First-principles data

r2SCAN ΔSCF on r2SCAN+rVV10 geometries gives a Cl atom (bonded to N of the surface) of reacted Cl2 (split into Cl (on Hf) and Cl (on N)) on aminated m-HfO$_{2}$(001) with 3.8 bridging NH$_{2}$/nm² and 3.8 bridging OH/nm² (coverage 0.95 per nm²) (remark: its lab check passed, but had no case like this; the surface is metastable, as it has a lower form; other products may be lower; less sure, as electrons probably drifted into a level that the hole pulls down) a core-level Cl 2p3/2 binding energy (from the vacuum level of the adsorbate-free surface, calibrated to one measured line) of 204.39 eV.
HSE06 ΔSCF on r2SCAN+rVV10 geometries predicts that a Cl atom (in ClP; bonded to P; accepting an H bond from O) of reacted PCl3 (split into ClP (on O) and 2 × Cl (on Zr)) on hydroxylated m-ZrO$_{2}$($\bar{1}$11) slab with 4.5 bridge-bonded OH per nm² of surface (coverage 0.75 per nm²) (remark: its lab check passed, but had no case like this; other products may be lower) has a core-level Cl 2p3/2 binding energy (from the vacuum level of the adsorbate-free surface, calibrated to one measured line) of 203.44 eV.
RPBE ΔSCF on r2SCAN+rVV10 geometries gives a Cl atom (bonded to Ta, and to 2 W of the surface; one of 2 alike) of intact adsorbed TaCl5 on pristine tungsten (110) substrate (coverage 0.88 per nm²) (remark: its lab check passed, but had no case like this; partly dissociated, with a bond stretched by over 18%; at best metastable, as a reacted form is lower) a core-level Cl 2p3/2 binding energy (from the Fermi level, calibrated to one measured line) of 199.19 eV.
HSE06 ΔSCF on r2SCAN+rVV10 geometries gives a Cl atom (in Cl3Ti; bonded to Ti) of the adsorbed product of the step TiCl4 → TiCl3* + Cl* on pristine β-Ga$_{2}$O$_{3}$(010) (coverage 0.73 per nm²) (remark: its lab check passed, but had no case like this; the surface is metastable, as it has a lower form; the product may have lower forms) a core-level Cl 2p3/2 binding energy (from the vacuum level of the adsorbate-free surface, calibrated to one measured line) of 205.11 eV.
r2SCAN ΔSCF on r2SCAN+rVV10 geometries predicts that a Cl atom (bonded to Si of the surface; one of 2 alike) of reacted MoCl5 (split into Cl3Mo (on Si) and 2 × Cl (on Si)) on bare Si(100), with buckled dimers (p(2×2)) (coverage 0.85 per nm²) (remark: its lab check passed, but had no case like this; other products may be lower) has a core-level Cl 2p3/2 binding energy (from the vacuum level of the adsorbate-free surface, calibrated to one measured line) of 204.04 eV.
r2SCAN ΔSCF on r2SCAN+rVV10 geometries gives a Cl atom (bonded to Al; accepting 2 H bonds from N) of intact adsorbed AlMe2Cl on TiN(111) slab capped by a complete layer of NH in place of the next N plane (coverage 1.08 per nm²) (remark: its lab check passed, but had no case like this; an idealized termination; a bond of the surface opens; the hole is probably overscreened in this small cell) a core-level Cl 2p3/2 binding energy (from the Fermi level, calibrated to one measured line) of 198.84 eV.
r2SCAN ΔSCF on r2SCAN+rVV10 geometries gives a Cl atom (in Cl2H2O2W; bonded to W; accepting an H bond from O) of the adsorbed product of the step O-WCl3(OH)* + H2O → O-WCl2(OH)2* + HCl (earlier: WCl5 binds at O-H and loses Cl as HCl, then H2O replaces the grafted group's Cl with OH, releasing HCl) on silanol-terminated SiO$_{2}$ (α-cristobalite, (101) face) with 4.9 single ≡Si–OH sites per nm² (coverage 0.61 per nm²) (remark: its lab check passed, but had no case like this; the product may have lower forms) a core-level Cl 2p3/2 binding energy (from the vacuum level of the adsorbate-free surface, calibrated to one measured line) of 204.23 eV.
r2SCAN ΔSCF on r2SCAN+rVV10 geometries gives a Cl atom (bonded to Si) of intact adsorbed SiH3Cl on pristine molybdenum (110) substrate (coverage 0.89 per nm²) (remark: its lab check passed, but had no case like this; at best metastable, as a reacted form is lower) a core-level Cl 2p3/2 binding energy (from the Fermi level, calibrated to one measured line) of 199.35 eV.
r2SCAN ΔSCF on r2SCAN+rVV10 geometries gives a Cl atom (bonded to Ta; Cl-Ta 2.26 Å) of intact adsorbed TaCl5 on bare Ge(100) in the p(2×2) buckled-dimer reconstruction (coverage 0.78 per nm²) (remark: its lab check passed, but had no case like this; less sure, as electrons probably drifted into a level that the hole pulls down) a core-level Cl 2p3/2 binding energy (from the vacuum level of the adsorbate-free surface, calibrated to one measured line) of 204.32 eV.
HSE06 ΔSCF on r2SCAN+rVV10 geometries predicts that a Cl atom (in Cl2Ga; bonded to Ga, and to Zn of the surface) of the adsorbed product of the step O-H* + GaCl3 → O-GaCl2* + HCl on (0001) face of wurtzite-structure ZnO after hydroxylation, carrying 5.6 OH bridges per nm² (coverage 0.92 per nm²) (remark: its lab check passed, but had no case like this; the slab has an unscreened polarization field; the slab's own field lowers the top's lines by roughly 0.2 eV against the substrate's; the product may have lower forms) has a core-level Cl 2p3/2 binding energy (from the vacuum level of the adsorbate-free surface, calibrated to one measured line) of 202.55 eV.
HSE06 ΔSCF on r2SCAN+rVV10 geometries gives a Cl atom (bonded to Cl) of intact adsorbed Cl2 on pristine β-Si$_{3}$N$_{4}$(0001) (coverage 0.67 per nm²) (remark: its lab check passed, but had no case like this; the surface is metastable, as it has a lower form; at best metastable, as a reacted form is lower; less sure, as electrons probably drifted into a level that the hole pulls down) a core-level Cl 2p3/2 binding energy (from the vacuum level of the adsorbate-free surface, calibrated to one measured line) of 204.47 eV.
r2SCAN ΔSCF on r2SCAN+rVV10 geometries predicts that a Cl atom (bonded to Si, and to Rh of the surface; one of 2 alike) of intact adsorbed SiMe2Cl2 on bare Rh(111) (coverage 1.01 per nm²) (remark: its lab check passed, but had no case like this; at best metastable, as a reacted form is lower) has a core-level Cl 2p3/2 binding energy (from the Fermi level, calibrated to one measured line) of 200.16 eV.
RPBE ΔSCF on r2SCAN+rVV10 geometries gives a Cl atom (bonded to 3 Co of the surface; one of 4 alike) of reacted GeCl4 (split into Ge (on Co) and 4 × Cl (on Co)) on pristine cobalt (0001) substrate (coverage 1.19 per nm²) (remark: its lab check passed, but had no case like this; other products may be lower) a core-level Cl 2p3/2 binding energy (from the Fermi level, calibrated to one measured line) of 198.64 eV.
PBEsol ΔSCF on r2SCAN+rVV10 geometries predicts that a Cl atom (bonded to Si, and to Ti of the surface; one of 2 alike) of intact adsorbed SiH2Cl2 on bare anatase-phase TiO$_{2}$ (101) substrate (coverage 0.86 per nm²) (remark: its lab check passed, but had no case like this; at best metastable, as a reacted form is lower) has a core-level Cl 2p3/2 binding energy (from the vacuum level of the adsorbate-free surface, calibrated to one measured line) of 205.93 eV.
r2SCAN ΔSCF on r2SCAN+rVV10 geometries predicts that a Cl atom (bonded to Zr; 1.7 Å above the adsorbate-free surface's top heavy atom) of intact adsorbed ZrCl4 on bare a-Al$_{2}$O$_{3}$ (coverage 0.90 per nm²) (remark: its lab check passed, but had no case like this; one small patch, and a learned potential made the glass; at best metastable, as a reacted form is lower) has a core-level Cl 2p3/2 binding energy (from the vacuum level of the adsorbate-free surface, calibrated to one measured line) of 204.69 eV.
HSE06 ΔSCF on r2SCAN+rVV10 geometries gives a Cl atom (bonded to Hf, and to Si of the surface; one of 2 alike) of intact adsorbed HfCl4 on clean 4H-SiC (11$\bar{2}$0) (coverage 0.93 per nm²) (remark: its lab check passed, but had no case like this) a core-level Cl 2p3/2 binding energy (from the vacuum level of the adsorbate-free surface, calibrated to one measured line) of 205.29 eV.